Simulation summary

TaWC (P-3m1) was studied in r2SCAN, where its D(E) averaged from about 0.4 eV below to about 0.4 eV above EF equals 0.331 states/eV per atom.